LDA gives monoclinic (P21/c) ZrO2 with Lu on 3.12% of the cation sites and Nb on 3.12% of the cation sites (stress-free, one quasi-random Zr30LuNbO64 cell) (remark: not checked against measurements) a short lattice constant of the pseudocubic cell of 5.084 Å, a median of the three pseudocubic lattice parameters of 5.181 Å and a longest pseudocubic lattice parameter of 5.237 Å.
r2SCAN predicts that Sc-doped m-Hf0.5Zr0.5O2 (P21/c), 18.8 cat% Sc, with 4.69% compensating O vacancies (fully relaxed Hf13Zr13Sc6O61 supercell, one special quasi-random structure) (remark: not checked against measurements) has a short lattice constant of the pseudocubic cell of 5.148 Å, a median of the three pseudocubic lattice parameters of 5.158 Å and a longest pseudocubic lattice parameter of 5.300 Å.
r2SCAN+rVV10 predicts that Mg-doped m-Hf0.5Zr0.5O2 (P21/c), 6.25 cat% Mg, with 3.12% compensating O vacancies (ε_xx = ε_yy = -2% referred to the polar phase's (001) plane, this phase's own lowest-energy orientation, one SQS realization, Hf15Zr15Mg2O62) (remark: not checked against measurements) has a short lattice constant of the pseudocubic cell of 4.944 Å, a median of the three pseudocubic lattice parameters of 5.116 Å and a longest pseudocubic lattice parameter of 5.363 Å.
LDA predicts that polar o-ZrO2 with 6.25% of the cations replaced by Ce (ε_xx = ε_yy = +1% referred to the polar phase's (001) plane, this phase's own lowest-energy orientation, one SQS realization, Zr30Ce2O64) (remark: not checked against measurements) has a short lattice constant of the pseudocubic cell of 5.010 Å, a median of the three pseudocubic lattice parameters of 5.094 Å and a longest pseudocubic lattice parameter of 5.281 Å.
r2SCAN+rVV10 predicts that monoclinic (P21/c) ZrO2 with Mg on 3.12% of the cation sites and compensating vacancies on 1.56% of the O sites (clamped to the polar phase's (111) plane at +1% biaxial strain, in its own lowest orientation, one quasi-random Zr31MgO63 cell) (remark: not checked against measurements; the monoclinic phase is strongly distorted) has a short lattice constant of the pseudocubic cell of 4.958 Å, a median of the three pseudocubic lattice parameters of 5.111 Å and a longest pseudocubic lattice parameter of 5.302 Å.
r2SCAN gives centrosymmetric orthorhombic (Pbcn) HfO2 with Ba dopants on 6.25% of the metal sites and dopant-compensating vacancies on 3.12% of the O sites (fully relaxed Hf30Ba2O62 supercell, one special quasi-random structure) (remark: not checked against measurements) a short lattice constant of the pseudocubic cell of 5.002 Å, a median of the three pseudocubic lattice parameters of 5.198 Å and a longest pseudocubic lattice parameter of 5.634 Å.
PBEsol predicts that antipolar o-ZrO2 (Pbca) containing 3.12% Y and 3.12% Ga on a cation basis plus compensating V_O on 1.56% of the O sublattice (fully relaxed Zr30YGaO63 supercell, one special quasi-random structure) (remark: not checked against measurements) has a short lattice constant of the pseudocubic cell of 5.029 Å, a median of the three pseudocubic lattice parameters of 5.084 Å and a longest pseudocubic lattice parameter of 5.243 Å.
LDA predicts that P21/c Hf0.5Zr0.5O2 with N substituting on 3.12% of anion sites, charge-balanced by O vacancies at 1.56% site concentration (fully relaxed Hf16Zr16O61N2 supercell, one special quasi-random structure) (remark: not checked against measurements) has a short lattice constant of the pseudocubic cell of 5.079 Å, a median of the three pseudocubic lattice parameters of 5.155 Å and a longest pseudocubic lattice parameter of 5.240 Å.
LDA predicts that tetragonal (P42/nmc) ZrO2 with Al on 12.5% of the cation sites, Si on 6.25% of the cation sites and compensating vacancies on 3.12% of the O sites (stress-free, one quasi-random Zr26Al4Si2O62 cell) (remark: not checked against measurements) has a short lattice constant of the pseudocubic cell of 4.966 Å, a median of the three pseudocubic lattice parameters of 4.977 Å and a longest pseudocubic lattice parameter of 5.100 Å.
r2SCAN gives Ni-doped m-Hf0.5Zr0.5O2 (P21/c), 6.25 cat% Ni, with 3.12% compensating O vacancies (fully relaxed Hf15Zr15Ni2O62 supercell, one special quasi-random structure) (remark: not checked against measurements) a short lattice constant of the pseudocubic cell of 5.138 Å, a median of the three pseudocubic lattice parameters of 5.181 Å and a longest pseudocubic lattice parameter of 5.310 Å.
LDA predicts that a Pbcn-phase HfO2 supercell with substitutional doping of 3.12 Gd per 100 cations and 1.56 F per 100 anions (fully relaxed Hf31GdO63F supercell, one special quasi-random structure) (remark: not checked against measurements) has a short lattice constant of the pseudocubic cell of 4.906 Å, a median of the three pseudocubic lattice parameters of 5.153 Å and a longest pseudocubic lattice parameter of 5.638 Å.
LDA predicts that monoclinic (P21/c) ZrO2 where Al and Sc occupy 6.25% and 6.25% of the cation sites and compensating vacancies occupy 3.12% of the O sites (fully relaxed Zr28Al2Sc2O62 supercell, one special quasi-random structure) (remark: not checked against measurements) has a short lattice constant of the pseudocubic cell of 5.090 Å, a median of the three pseudocubic lattice parameters of 5.133 Å and a longest pseudocubic lattice parameter of 5.217 Å.
PBEsol predicts that Ga-doped m-Hf0.5Zr0.5O2 (P21/c), 6.25 cat% Ga, with 1.56% compensating O vacancies (ε_xx = ε_yy = -1% referred to the polar phase's (111) plane, this phase's own lowest-energy orientation, one SQS realization, Hf15Zr15Ga2O63) (remark: not checked against measurements; the monoclinic phase is strongly distorted) has a short lattice constant of the pseudocubic cell of 5.051 Å, a median of the three pseudocubic lattice parameters of 5.130 Å and a longest pseudocubic lattice parameter of 5.339 Å.
r2SCAN+rVV10 gives Ge-doped monoclinic HfO2 (P21/c) with 18.8% of cation sites substituted (fully relaxed Hf26Ge6O64 supercell, one special quasi-random structure) (remark: not checked against measurements; the monoclinic phase is strongly distorted) a short lattice constant of the pseudocubic cell of 5.038 Å, a median of the three pseudocubic lattice parameters of 5.048 Å and a longest pseudocubic lattice parameter of 5.338 Å.
PBEsol gives antipolar orthorhombic Pbca ZrO2 with a lead cation fraction of 6.25% and a compensating oxygen-vacancy concentration of 3.12% of O sites (fully relaxed Zr30Pb2O62 supercell, one special quasi-random structure) (remark: not checked against measurements) a short lattice constant of the pseudocubic cell of 5.008 Å, a median of the three pseudocubic lattice parameters of 5.114 Å and a longest pseudocubic lattice parameter of 5.275 Å.
PBEsol gives antipolar orthorhombic (Pbca) ZrO2 with La on 6.25% of the cation sites and compensating vacancies on 1.56% of the O sites, with the dopants filling adjacent cation planes in turn, normal to the polar phase's c axis (Zr30La2O63 cell at its equilibrium lattice parameters) (remark: not checked against measurements) a short lattice constant of the pseudocubic cell of 5.057 Å, a median of the three pseudocubic lattice parameters of 5.108 Å and a longest pseudocubic lattice parameter of 5.267 Å.
r2SCAN gives Ce-doped antipolar orthorhombic Pbca HfO2 with 6.25% of the cation sites occupied by Ce (ε_xx = ε_yy = +2% referred to the polar phase's (111) plane, this phase's own lowest-energy orientation, one SQS realization, Hf30Ce2O64) (remark: not checked against measurements) a short lattice constant of the pseudocubic cell of 5.092 Å, a median of the three pseudocubic lattice parameters of 5.125 Å and a longest pseudocubic lattice parameter of 5.293 Å.
LDA predicts that Ce-doped antipolar orthorhombic Pbca HfO2 with 37.5% of the cation sites occupied by Ce (fully relaxed Hf20Ce12O64 supercell, one special quasi-random structure) has a short lattice constant of the pseudocubic cell of 5.158 Å, a median of the three pseudocubic lattice parameters of 5.167 Å and a longest pseudocubic lattice parameter of 5.241 Å.
r2SCAN predicts that Si-doped monoclinic Hf0.5Zr0.5O2 (P21/c) with 3.12% of cation sites doped and uncompensated O vacancies on 1.56% of O sites (fully relaxed Zr16Hf15SiO63 supercell, one special quasi-random structure) (remark: not checked against measurements) has a short lattice constant of the pseudocubic cell of 5.115 Å, a median of the three pseudocubic lattice parameters of 5.177 Å and a longest pseudocubic lattice parameter of 5.323 Å.
r2SCAN predicts that antipolar orthorhombic Pbca Hf0.5Zr0.5O2 with an antimony cation fraction of 6.25% and a compensating oxygen-vacancy concentration of 1.56% of O sites (fully relaxed Hf15Zr15Sb2O63 supercell, one special quasi-random structure) (remark: not checked against measurements) has a short lattice constant of the pseudocubic cell of 5.037 Å, a median of the three pseudocubic lattice parameters of 5.105 Å and a longest pseudocubic lattice parameter of 5.271 Å.
PBEsol predicts that ZrO2 in the monoclinic P21/c structure with 1.56% O-site vacancies, uncompensated (Zr32O63 supercell in its lowest-energy orientation, clamped to the +2% biaxially strained (001) plane of the polar phase) (remark: not checked against measurements) has a short lattice constant of the pseudocubic cell of 5.147 Å, a median of the three pseudocubic lattice parameters of 5.152 Å and a longest pseudocubic lattice parameter of 5.360 Å.
HSE06 gives Mn-doped tetragonal (P42/nmc) ZrO2 with Mn on 9.38% of cation sites and compensating vacancies on 4.69% of O sites (fully relaxed Zr29Mn3O61 supercell, one special quasi-random structure) (remark: not checked against measurements; an electronic state is unsure) a short lattice constant of the pseudocubic cell of 5.079 Å, a median of the three pseudocubic lattice parameters of 5.082 Å and a longest pseudocubic lattice parameter of 5.142 Å.
LDA gives monoclinic (P21/c) ZrO2 with Te on 6.25% of the cation sites (stress-free, one quasi-random Zr30Te2O64 cell) (remark: not checked against measurements) a short lattice constant of the pseudocubic cell of 5.109 Å, a median of the three pseudocubic lattice parameters of 5.182 Å and a longest pseudocubic lattice parameter of 5.277 Å.
PBEsol gives ZrO2 in the monoclinic P21/c structure with 3.12% O-site vacancies, uncompensated (Zr32O62 supercell in its lowest-energy orientation, clamped to the +2% biaxially strained (111) plane of the polar phase) (remark: not checked against measurements) a short lattice constant of the pseudocubic cell of 4.949 Å, a median of the three pseudocubic lattice parameters of 5.109 Å and a longest pseudocubic lattice parameter of 5.332 Å.
HSE06 predicts that monoclinic (P21/c) HfO2 with Nb on 3.12% of the cation sites and N on 1.56% of the anion sites (stress-free, one quasi-random Hf31NbO63N cell) (remark: not checked against measurements) has a short lattice constant of the pseudocubic cell of 5.121 Å, a median of the three pseudocubic lattice parameters of 5.168 Å and a longest pseudocubic lattice parameter of 5.302 Å.
r2SCAN predicts that Mn-doped m-ZrO2 (P21/c), 3.12 cat% Mn, with 1.56% compensating O vacancies (fully relaxed Zr31MnO63 supercell, one special quasi-random structure) (remark: not checked against measurements) has a short lattice constant of the pseudocubic cell of 5.160 Å, a median of the three pseudocubic lattice parameters of 5.212 Å and a longest pseudocubic lattice parameter of 5.336 Å.
r2SCAN+rVV10 predicts that Ga-doped tetragonal (P42/nmc) ZrO2 with Ga on 6.25% of cation sites and compensating vacancies on 1.56% of O sites (ε_xx = ε_yy = -1% referred to the polar phase's (111) plane, this phase's own lowest-energy orientation, one SQS realization, Zr30Ga2O63) (remark: not checked against measurements) has a short lattice constant of the pseudocubic cell of 5.061 Å, a median of the three pseudocubic lattice parameters of 5.069 Å and a longest pseudocubic lattice parameter of 5.204 Å.
PBEsol gives P21/c-phase HfO2 with 6.25% of the cation sites taken by Ta and 3.12% of the anion sites taken by N (fully relaxed Hf30Ta2O62N2 supercell, one special quasi-random structure) (remark: not checked against measurements) a short lattice constant of the pseudocubic cell of 5.090 Å, a median of the three pseudocubic lattice parameters of 5.164 Å and a longest pseudocubic lattice parameter of 5.273 Å.
r2SCAN+rVV10 predicts that antipolar o-Hf0.5Zr0.5O2 (Pbca) containing 6.25% Al and 3.12% Si on a cation basis plus compensating V_O on 1.56% of the O sublattice (fully relaxed Zr15Hf14Al2SiO63 supercell, one special quasi-random structure) (remark: not checked against measurements) has a short lattice constant of the pseudocubic cell of 5.008 Å, a median of the three pseudocubic lattice parameters of 5.048 Å and a longest pseudocubic lattice parameter of 5.183 Å.
PBEsol predicts that monoclinic (P21/c) HfO2 with Al on 6.25% of the cation sites and Nb on 6.25% of the cation sites (clamped to the polar phase's (001) plane at -2% biaxial strain, in its own lowest orientation, one quasi-random Hf28Al2Nb2O64 cell) (remark: not checked against measurements) has a short lattice constant of the pseudocubic cell of 4.881 Å, a median of the three pseudocubic lattice parameters of 5.126 Å and a longest pseudocubic lattice parameter of 5.317 Å.
r2SCAN+rVV10 predicts that the tetragonal P42/nmc phase of Hf0.5Zr0.5O2 with La (6.25% of cation sites) and Y (6.25% of cation sites), charge-balanced by vacancies on 3.12% of the O sublattice (fully relaxed Hf14Zr14La2Y2O62 supercell, one special quasi-random structure) (remark: not checked against measurements) has a short lattice constant of the pseudocubic cell of 5.130 Å, a median of the three pseudocubic lattice parameters of 5.131 Å and a longest pseudocubic lattice parameter of 5.166 Å.
PBEsol predicts that Al-doped tetragonal (P42/nmc) Hf0.5Zr0.5O2 with Al on 6.25% of cation sites and compensating vacancies on 1.56% of O sites (ε_xx = ε_yy = -1% referred to the polar phase's (111) plane, this phase's own lowest-energy orientation, one SQS realization, Hf15Zr15Al2O63) (remark: not checked against measurements; the tetragonal cell is distorted, and is tetragonal only on average) has a short lattice constant of the pseudocubic cell of 5.045 Å, a median of the three pseudocubic lattice parameters of 5.068 Å and a longest pseudocubic lattice parameter of 5.175 Å.